Computed values

Compound  Case  Functional  Remark  Shift of the electron barrier (positive if the effective work function rises) [eV]
O_N in the TaN(001)/m-HfO$_2$(001)/TaN(001) stack  electrode termination layer at interface 1, number of Ta neighbours = 5, sheet density 7.5×10¹³/cm²  LAK  one site in one model; only its sign was checked against measurements  -0.03
carbon on nitrogen's site in a stack of monoclinic ZrO$_2$(010) sandwiched between TiN(001) electrodes with 5.5 more oxygen atoms per nm²  electrode termination layer at interface 1, number of Ti neighbours = 5, sheet density 9.2×10¹³/cm²  LAK  one site in one model; only its sign was checked against measurements  0.06
interstitial N in a stack of orthorhombic Hf0.5Zr0.5O2 between TiN(111) electrodes  at interface 1, 1.4 Å away from the last atomic plane of the electrode, 6.3×10¹³ cm⁻²  PBEsol  one site in one model; the oxide holds a little charge at the Fermi level; only its sign was checked against measurements  -0.01
H on O's site in a stack of amorphous HfO$_2$ between W(110) electrodes with 6.2 more O per nm²  N = 8.8×10¹³ cm⁻², 1.3 Å from the electrode's outermost plane at interface 1, site with 1 Hf and 2 W bonds  LAK  one site in one model; only its sign was checked against measurements  -0.07
interstitial O in a heterostructure of amorphous HfO$_2$ between TiN(001) electrodes  at interface 1, 1.7 Å away from the last atomic plane of the electrode, 8.6×10¹³ cm⁻²  r2SCAN  one site in one model; the defect moves or rebonds away from this site; includes a wider rearrangement of the stack; only its sign was checked against measurements  0.25
O_i in the W(110)/a-Al$_2$O$_3$/W(110) stack with 6.2 excess O per nm²  at interface 1, 1.4 Å away from the last atomic plane of the electrode, 8.8×10¹³ cm⁻²  HSE06  one site in one model; only its sign was checked against measurements  0.21
N_O in W(001)/o-Hf$_{0.5}$Zr$_{0.5}$O$_2$/W(001)  N = 7.5×10¹³ cm⁻², 1.9 Å from the electrode's outermost plane at interface 1, site with 2 Hf and 1 W bonds  PBEsol  one site in one model; the oxide holds a little charge at the Fermi level; only its sign was checked against measurements  0.06
Y in place of Al in the a-Al$_2$O$_3$ stack between Mo(110) electrodes, with an added 6.2 O/nm²  interface 1, 2.4 Å from the electrode's outermost plane, site with 5 O neighbours, 8.9×10¹³ per cm²  HSE06  one site in one model; only its sign was checked against measurements  0.04
V_O in Pt(111)/a-SiO$_2$/Pt(111)  N = 9.9×10¹³ cm⁻², 1.7 Å from the electrode's outermost plane at interface 2, site with 2 Pt and 1 Si bonds  PBEsol  one site in one model; includes a wider rearrangement of the stack; another form of the defect shifts it differently; only its sign was checked against measurements  -0.19
oxygen vacancy in TiN(001)/a-SiO$_2$/TiN(001) stack with 1.7 extra O atoms per nm²  N = 8.6×10¹³ cm⁻², 2.0 Å from the electrode's outermost plane at interface 1, site with 2 Si and 1 Ti bonds  HSE06  one site in one model; only its sign was checked against measurements  0.03
F on O's site in a stack of amorphous SiO$_2$ between Ru(0001) electrodes with 1.1 more O per nm²  interface #1, 4.6 Å from the electrode's outermost atomic layer, in amorphous SiO$_2$, CN = 2 (Si), 10.5×10¹³/cm²  HSE06  one site in one model; includes a wider rearrangement of the stack; includes a false magnetism of the electrode; only its sign was checked against measurements  0.27
H interstitial in an Ru(0001)/amorphous Al$_2$O$_3$/Ru(0001) stack  3.1 angstrom beneath interface no. 1 within the electrode, 10.5×10¹³ per square centimetre  LAK  one site in one model; only its sign was checked against measurements  0.01
interstitial N in a stack of amorphous SiO2 between TaN(001) electrodes with 4.0 more O per nm²  2.0 Å from the electrode's outer plane at interface 1, 8.0×10¹³ per cm²  HSE06  one site in one model; includes a wider rearrangement of the stack; another form of the defect shifts it differently; only its sign was checked against measurements  0.34
an O vacancy in a stack of monoclinic HfO2(001) between Ti3AlC(001) electrodes  2.0 Å from the electrode's outer plane at interface 1, at a site bonded to 2 Hf + 1 Ti, 7.5×10¹³ per cm²  r2SCAN  one site in one model; only its sign was checked against measurements  0.17
C-for-O substitution in a monoclinic HfO$_2$(010) stack with Pt(111) electrodes on both sides  N = 9.4×10¹³ cm⁻², 1.3 Å from the electrode's outermost plane at interface 1, site with 2 Hf and 1 Pt bonds  r2SCAN  one site in one model; the defect moves or rebonds away from this site; only its sign was checked against measurements  -0.18
oxygen vacancy in TiN(001)/a-Al$_2$O$_3$/TiN(001) stack with 5.2 extra O atoms per nm²  interface #1, 3.9 Å from the electrode's outermost atomic layer, in amorphous Al$_2$O$_3$, CN = 3 (Al), 8.6×10¹³/cm²  r2SCAN  one site in one model; only its sign was checked against measurements  -0.56
nitrogen in place of oxygen in a stack of (010)-oriented monoclinic HfO$_2$ between (110)-oriented molybdenum electrodes with 5.6 additional oxygen atoms per square nanometer  monoclinic HfO$_2$ region, 4.5 Å away from the last atomic plane of the electrode at interface 1, bonded to 3×Hf, 9.4×10¹³ cm⁻²  r2SCAN  one site in one model; only its sign was checked against measurements  0.35
Ti on Hf's site in a stack of amorphous HfO2 and amorphous SiO2 between TiN(001) electrodes with 1.7 more O per nm²  at interface 1 (electrode/amorphous HfO$_2$), 2.1 Å from the electrode's outer plane, bonded to 1 N and 6 O, 8.6×10¹³ per cm²  r2SCAN  one site in one model; includes a wider rearrangement of the stack; only its sign was checked against measurements  -0.02
B_i in the Mo(110)-electrode/amorphous SiO$_2$/Mo(110)-electrode stack with 1.8 nm⁻² of excess O  at interface 1, 1.7 Å away from the last atomic plane of the electrode, 8.9×10¹³ cm⁻²  r2SCAN  one site in one model; includes a wider rearrangement of the stack; another form of the defect shifts it differently; only its sign was checked against measurements  -0.27
interstitial hydrogen in an m-HfO$_2$(001) stack contacted on both sides by TaC(001) electrodes  at interface 1, 1.9 Å away from the last atomic plane of the electrode, 7.5×10¹³ cm⁻²  HSE06  one site in one model; only its sign was checked against measurements  0.14
Nb-for-Hf substitution in the amorphous HfO$_2$ layer of an Ru(0001)-electrode stack  N = 10.5×10¹³ cm⁻², 2.5 Å from the electrode's outermost plane at interface 1, site with 5 O and 3 Ru bonds  PBEsol  one site in one model; only its sign was checked against measurements  0.11